First-principles data

Crystal, Space group, System, Functional, "HSE06 band gap of the underlying bands, including spin–orbit coupling [eV]"
AlCuTe4Zn2, #121, -, r2SCAN's bands fitted to HSE06's (with spin-orbit coupling), 1.93
CaCd2Se3, #44, -, r2SCAN's bands fitted to HSE06's (with spin-orbit coupling), 2.28
BeCu2S4Sn, #121, -, r2SCAN's bands fitted to HSE06's (with spin-orbit coupling), 1.16
GeLi2MgO4, #31, -, r2SCAN's bands fitted to HSE06's (with spin-orbit coupling), 5.84
clinopyroxene GeMgO3, #15, -, r2SCAN's bands fitted to HSE06's (with spin-orbit coupling), 4.59
Zn3In2Te6, C2, "temperature: 900, bands: hse06, carriers: holes, doping: 19", r2SCAN's bands fitted to HSE06's (with spin-orbit coupling), 1.32
AgZn2GaSe2S2, Cm, -, r2SCAN's bands fitted to HSE06's (with spin-orbit coupling), 1.45
rock-salt BaTe, Fm-3m, -, r2SCAN's bands fitted to HSE06's (with spin-orbit coupling), 2.01